First-principles data

- CsMg₄SbTe₃ (#4): optB86b-vdW calculated density 3.93 g/cm^3, formation energy with respect to competing phases 36 meV per atom
- Hf₁₈C₁₂Te₅ (#162): r2SCAN calculated density 11.76 g/cm^3, formation energy with respect to competing phases 91 meV per atom, cohesive energy 7.12 eV per atom, total DOS at the Fermi energy 0.31 per eV per atom
- VP₂O₇ (#15): r2SCAN+U calculated density 3.09 g/cm^3, formation energy with respect to competing phases 20 meV per atom
- Be₁₅Al₄O₂₁ (#157): r2SCAN calculated density 3.25 g/cm^3, formation energy with respect to competing phases 53 meV per atom, cohesive energy 6.29 eV per atom
- Sc2TiO5 (Cmcm), no spin: r2SCAN calculated density 3.62 g/cm^3, cohesive energy 7.02 eV per atom
- Sr₃BiAs₃ (#198): r2SCAN+rVV10 calculated density 5.54 g/cm^3, formation energy with respect to competing phases 4 meV per atom, cohesive energy 3.62 eV per atom
- Sc₄PbBi₃ (#221): r2SCAN+rVV10 calculated density 7.90 g/cm^3, formation energy with respect to competing phases 51 meV per atom, cohesive energy 4.18 eV per atom, total DOS at the Fermi energy 0.28 per eV per atom
- PtSi (I4/mcm): r2SCAN calculated density 9.32 g/cm^3, formation energy with respect to competing phases 277 meV per atom, cohesive energy 5.59 eV per atom, total DOS at the Fermi energy 0.42 per eV per atom; vs measured: PtSi (Pnma): density 12.4 g/cm³ (300 K)